Crystal	Symmetry	System	Method	Remark	Result
trirutile Bi2MgO6	-	temperature: 300, grain: 50	DFT-r2SCAN	-	r2SCAN Boltzmann-transport lattice thermal conductivity κ_l along the best-conducting direction at 300 K 13.62 W/m·K; isotope-pure κ_ph at T = 300 K, averaged over directions (BTE, r2SCAN) 13.55 W/m·K; relative weight of four-phonon processes in the scattering of heat-conducting phonons at 300 K (r2SCAN Boltzmann transport) 4.8 %; thermal-conductivity-weighted median phonon mean free path at 300 K from r2SCAN BTE calculations 76.2 nm; lattice thermal conductivity along the a axis at 300 K from the Boltzmann transport equation with r2SCAN 13.46 W/m·K; κ_lat,b (300 K, BTE, r2SCAN) 13.46 W/m·K
Al2VS4	P-3m1, No. 164	temperature: 300	r2SCAN+rVV10	without scattering by spins	r2SCAN Boltzmann-transport lattice thermal conductivity κ_l along the best-conducting direction at 300 K 32.29 W/m·K; isotope-pure κ_ph at T = 300 K, averaged over directions (BTE, r2SCAN) 22.89 W/m·K; lattice thermal conductivity along the a axis at 300 K from the Boltzmann transport equation with r2SCAN 32.29 W/m·K; κ_lat,b (300 K, BTE, r2SCAN) 32.29 W/m·K; c-axis κ_lat at 300 K from first-principles Boltzmann transport (r²SCAN) 3.53 W/m·K